First-principles data

* Cd2Hg2SeTe3 [R3m]: DFT-LDA (remark: without LO-TO splitting) top zone-centre optical mode 188 1/cm
* Li2TiF6 [P-31m]: PET-MAD-S 1.6+D3(BJ) (machine-learned potential) G_VRH 45.91 GPa, isotropic Young's modulus in the Voigt–Reuss–Hill (VRH) scheme 112.3 GPa, elastic stiffness coefficient c11 115.4 GPa, elastic stiffness coefficient c12 33.03 GPa, elastic stiffness coefficient c13 44.12 GPa, elastic stiffness coefficient c33 140.3 GPa
* La6Sn3O2 [I4/mmm]: TM volume per atom 28.5 Å^3/atom
* MnPt2 [Immm], in the unit cell of VPt2: DFT-LDA electronic density of states near the Fermi level (within about 0.2 eV) 1.355 states/eV per atom, average electron speed at the Fermi level 3.217 10⁵ m/s, spin polarization P close to the Fermi level 46.89 %, largest local spin magnetic moment μ_spin 3.025 μB